Tl2SnSb3O12 in P312; r²SCAN+rVV10; formation energy: -1.44 eV/atom
Fe3Se in P4/nmm; DFT (r2SCAN); formation energy: -0.08 eV/atom
Li4B3C5 in Pmm2; DFT (r2SCAN); formation energy: -0.31 eV/atom
Sc3BiN in Pm-3m; DFT (r2SCAN); formation energy: -1.11 eV/atom
CuPd3O4 in Pmna; r²SCAN+U; formation energy: -0.71 eV/atom
RbBiO2 in C2/c; r²SCAN+rVV10; formation energy: -1.51 eV/atom
Li2Pt2As in Immm; DFT-PBEsol; formation energy: -0.46 eV/atom
Fe2CoAs2P4 in P-1; DFT (r2SCAN); formation energy: -0.35 eV/atom
LiCa2C12As in P-3m1; DFT (r2SCAN); formation energy: -0.27 eV/atom
Li5Be12Al12 in I-43m; DFT (r2SCAN); formation energy: 0.05 eV/atom
ordered Zr0.25Ti0.75O2 in Pc; hybrid DFT (HSE06); formation energy: -3.27 eV/atom
LiAu5Si in P4/mmm; DFT (r2SCAN); formation energy: -0.21 eV/atom
Ta2W3GeSi9 in I4mm; r²SCAN+rVV10; formation energy: -0.33 eV/atom
CaBeGe in P63/mmc; DFT-PBEsol; formation energy: -0.45 eV/atom
Sc12Ni6Ge in Im-3; DFT (r2SCAN); formation energy: -0.41 eV/atom
HfTa3Nb4 in Im-3m; DFT (r2SCAN); formation energy: 0.05 eV/atom
Ti3Nb2C3N2 in P63mc; DFT (r2SCAN); formation energy: -1.22 eV/atom
BiScS3 in R3m; DFT (r2SCAN); formation energy: -1.24 eV/atom
ScAl3O6 in Pbcn; DFT (r2SCAN); formation energy: -3.36 eV/atom
K6Hf2TiTe6Cl3 in P-31m; r²SCAN+rVV10; formation energy: -1.47 eV/atom
clinopyroxene CaMgSi2O6; DFT (r2SCAN); formation energy: -3.19 eV/atom [experiment: formation enthalpy -3206.2 kJ/mol (diopside, 298 K)]
Cu2ZnO2 in I4/mmm; DFT (r2SCAN); formation energy: -0.79 eV/atom
Sc4Ru5In in R-3m; DFT (r2SCAN); formation energy: -0.48 eV/atom
SrIn2AsP in P63mc; r²SCAN+rVV10; formation energy: -0.78 eV/atom